Simulation summary

one Ga atom on a perfect, vacancy-free 1H-WS2 ML sheet (freestanding), transition state for permeation through the layer
functional: r²SCAN+rVV10
deformation energy of the sheet: 7.63 eV

single Ru atom on freestanding 1H-WS2 monolayer with two adjacent S vacancies in the top S layer, transition state for permeation through the layer
functional: r²SCAN+rVV10
deformation energy of the sheet: 4.91 eV

single Li atom on S-deficient freestanding monolayer GaS, one S atom removed from the top surface, transition state for permeation through the layer
functional: r²SCAN+rVV10
deformation energy of the sheet: 1.27 eV

one Co atom on a perfect, vacancy-free 1T-ZrS2 ML sheet (freestanding), transition state for permeation through the layer
functional: r²SCAN+rVV10
deformation energy of the sheet: 1.79 eV